Computed values

O6PbTi2 [C2/m], neutral titanium monovacancy (V_Ti), Ti-rich limit by DFT-r2SCAN -> formation enthalpy 13.49 eV
Fe8Al2Si [C2/m], neutral Si vacancy, Si-rich by DFT-r2SCAN (remark: ends as Fe on Si's site beside a vacancy of Fe) -> formation enthalpy 2.01 eV
Hf2Mn3Fe [R-3m], neutral Fe vacancy, Fe-rich by DFT-r2SCAN -> formation enthalpy 2.18 eV
ordered BeSe0.5S0.5 [I-42d], neutral beryllium monovacancy (V_Be), Be-rich limit by DFT-r2SCAN -> formation enthalpy 4.47 eV
SnV2O7 [Pa-3], neutral O vacancy, site 24d at 0.06 0.7 0.4, O-rich by DFT-r2SCAN -> formation enthalpy 4.22 eV
La3Mn4Sn4 [Immm], neutral tin monovacancy (V_Sn), 4h site at (0, 0.2, 0.5), Sn-rich conditions by DFT-r2SCAN -> formation enthalpy 2.92 eV
O6Pt3Zn [Cmmm], neutral zinc monovacancy (V_Zn), Zn-rich limit by DFT-r2SCAN -> formation enthalpy 3.12 eV
oP10-iron tetraboride, neutral iron monovacancy (V_Fe), Fe-rich limit by DFT-r2SCAN -> formation enthalpy 1.28 eV
Co2ZrAl [Fm-3m], neutral Al vacancy, Al-rich by DFT-r2SCAN (remark: ends as Co on Al's site beside a vacancy of Co) -> formation enthalpy 2.96 eV
Hf3InN2 [P6_3/mmc], neutral nitrogen monovacancy (V_N), N-rich limit by DFT-r2SCAN -> formation enthalpy 3.73 eV
AlCo2V [Fm-3m], neutral vanadium monovacancy (v_V), V-rich limit by DFT-r2SCAN (remark: ends as Co on V's site beside a vacancy of Co) -> formation enthalpy 3.10 eV
bismuth tetratitanate [C2/c], neutral oxygen monovacancy (V_O), 8f site at (0.18, 0.26, 0.72), O-rich conditions by DFT-r2SCAN -> formation enthalpy 3.76 eV
CH3CsN2O [P2_12_12_1], neutral cesium monovacancy (V_Cs), Cs-rich limit by r²SCAN+rVV10 -> formation enthalpy 4.86 eV
AuCa2N [Cmcm], neutral nitrogen monovacancy (V_N), N-rich limit by DFT-r2SCAN -> formation enthalpy 1.31 eV
AuCu8Ni2 [C2/m], neutral copper monovacancy (V_Cu), Cu-rich chemical potentials, position 4i, (x, y, z) = (0.45, 0, 0.28) by DFT-r2SCAN -> formation enthalpy 0.93 eV
Ir2LaZn2 [P4/mmm], neutral lanthanum monovacancy (V_La), La-rich limit by DFT-r2SCAN -> formation enthalpy 5.29 eV
B2Na4O5 [C2/c], neutral boron monovacancy (V_B), B-rich limit by DFT-r2SCAN -> formation enthalpy 8.70 eV
cubic strontium titanate, neutral strontium monovacancy (V_Sr), Sr-rich limit by DFT-r2SCAN -> formation enthalpy 9.32 eV
ordered Ga0.75Al0.25P [I-42m], neutral gallium monovacancy (V_Ga), Wyckoff 4d, x = 0, y = 0.5, z = 0.25, gallium-rich growth conditions by DFT-r2SCAN -> formation enthalpy 4.84 eV
magnesium metaphosphate [C2/c], neutral magnesium monovacancy (V_Mg), 4c site (0.25, 0.25, 0), under Mg-rich conditions by DFT-r2SCAN -> formation enthalpy 11.52 eV
B19 TiPt [Pmma], neutral Pt vacancy, Pt-rich by DFT-r2SCAN (remark: Another defect let the crystal relax to a form that is 4 meV per atom lower, so the crystal may be unstable, though in a metal so small a gain may come from the sampling of k-points) -> formation enthalpy 3.19 eV
Ca6Al7O16 [I-43d], neutral O vacancy, site 16c at 0.07 0.07 0.07, O-rich by DFT-r2SCAN -> formation enthalpy 6.34 eV
barium hexafluoroantimonate [P-1], neutral barium monovacancy (V_Ba), Ba-rich limit by r²SCAN+rVV10 -> formation enthalpy 16.40 eV
Al4BaO7 [Pnma], neutral oxygen monovacancy (V_O), 4c site (0.34, 0.25, 0.71), under O-rich conditions by DFT-r2SCAN -> formation enthalpy 6.15 eV
Sr3Au8Ge3 [Pnnm], neutral Ge vacancy, site 2d at 0 0.5 0.5, Ge-rich by DFT-r2SCAN -> formation enthalpy 0.58 eV
Al7BN8 [Cm], neutral boron monovacancy (V_B), B-rich limit by DFT-r2SCAN -> formation enthalpy 6.52 eV
silver carbonate [P2_1/m], neutral silver monovacancy (V_Ag), Ag-rich limit by DFT-r2SCAN -> formation enthalpy 0.46 eV
ordered Hf0.75Zr0.25O2 [I-42m], neutral oxygen monovacancy (V_O), O-rich chemical potentials, position 8i, (x, y, z) = (0.25, 0.25, 0.1) by DFT-r2SCAN (remark: Another defect let the crystal relax to a form that is 22 meV per atom lower, so the crystal is unstable at 0 K, and these numbers are for the undistorted form) -> formation enthalpy 6.35 eV
NZP-type calcium titanium phosphate, neutral calcium monovacancy (V_Ca), Ca-rich limit by DFT-r2SCAN -> formation enthalpy 11.03 eV
bismuth sulfate [C2/c], neutral sulfur monovacancy (V_S), 8f site at (0.19, 0.41, 0.69), S-rich conditions by DFT-r2SCAN -> formation enthalpy 8.25 eV
N8Si5Sr2 [Pmn2_1], neutral nitrogen monovacancy (V_N), N-rich growth, Wyckoff site 4b at x = 0.25, y = 0.09, z = 0.7 by DFT-r2SCAN -> formation enthalpy 4.65 eV
Ir4Nb3W [Pmmm], neutral tungsten monovacancy (V_W), W-rich limit by DFT-r2SCAN -> formation enthalpy 2.05 eV